DFT results

* a free-standing (001) film of 6 cation layers cut from monoclinic (P21/c) HfO2, 2×1 cell, bare, doped with 1 Ba for Hf and 1 O vacancy per 53 Å² cell, dopants in the second cation layer: LDA on r2SCAN+rVV10 geometries (remark: not checked against measurements) E_sol per Ba (rocksalt BaO → monoclinic HfO₂) 0.618 eV per Ba, vacuum-level offset of the doped film minus that of the undoped film (dopant-side face relative to the opposite face) 0.00 eV
* isolated slab with 6 metal-atom layers built from bulk ferroelectric Pca21 ZrO₂ in the (001) orientation, polar axis c, 1×2 cell, with 2 × (OH⁻ added on the positive face and H⁺ added on the negative face), doped with 1 Ba for Zr and 1 O vacancy per 53 Å² cell, dopants in the middle layers: one-shot HSE06 on r2SCAN+rVV10 orbitals and geometries (remark: not checked against measurements) E_sol per Ba (rocksalt BaO → monoclinic ZrO₂) 0.277 eV per Ba